P6 Pd5 Sr4 Zn1 in Immm
functional: r²SCAN
CIE L*: 68
CIELAB a* (+ red, − green): 2
b*: 0.00
C*: 2

Ni2ZnAl2 in P-3m1
functional: r²SCAN
CIE L*: 75
CIELAB a* (+ red, − green): 0.00
b*: 6
C*: 6

NbPt7 in C2/m
functional: r²SCAN
CIE L*: 86
CIELAB a* (+ red, − green): 1
b*: 1
C*: 2

DyAl2Si2 in P-3m1
functional: r²SCAN
CIE L*: 73
CIELAB a* (+ red, − green): 0.00
b*: -2
C*: 2

Au1 Pd4 Y1 in F-43m
functional: r²SCAN
CIE L*: 80
CIELAB a* (+ red, − green): 3
b*: -3
C*: 4

Hf1 Mn4 Sn1 in F-43m
functional: r²SCAN
CIE L*: 80
CIELAB a* (+ red, − green): -1
b*: 4
C*: 4

TbPd2Ge in Pnma
functional: r²SCAN
CIE L*: 78
CIELAB a* (+ red, − green): -2
b*: 7
C*: 7

Co4 Ge4 Sn2 Y1 in I-42m
functional: r²SCAN
CIE L*: 78
CIELAB a* (+ red, − green): -1
b*: 2
C*: 2

Ca2PtAlO6 in P21/c
functional: r²SCAN
CIE L*: 41
CIELAB a* (+ red, − green): 0.00
b*: -12
C*: 12

Ag1 Au5 Sc6 in Cmmm
functional: r²SCAN
CIE L*: 64
CIELAB a* (+ red, − green): 17
b*: 6
C*: 17

Cu1 Na1 S1 Te2 Zr1 in C2/m
functional: r²SCAN
CIE L*: 69
CIELAB a* (+ red, − green): -6
b*: 8
C*: 10

Al1 Fe1 Pt1 Ti1 in F-43m
functional: r²SCAN
CIE L*: 75
CIELAB a* (+ red, − green): 1
b*: -5
C*: 5